Calculated properties

According to DFT-r2SCAN, LiZn2ScS4 (R3m) has an incompressibility of 63 GPa.

At the DFT-r2SCAN level, La3O12V4 (#131) shows an incompressibility of 193 GPa.

At the DFT-r2SCAN level, As4CrCs2Nb (#68) shows an incompressibility of 24 GPa.

At the r²SCAN+rVV10 level, Zn2TeSe (R3m) shows an incompressibility of 59 GPa.

According to DFT-r2SCAN, N4Sr2TiV (#99) has an incompressibility of 132 GPa.

At the r²SCAN+U+rVV10 level, Mn2VI6 (Pnnm) shows an incompressibility of 30 GPa.

At the r²SCAN+rVV10 level, B2CS2Si (#166) shows an incompressibility of 73 GPa.

According to r²SCAN+U, Fe7IrO12 (#146) has an incompressibility of 220 GPa.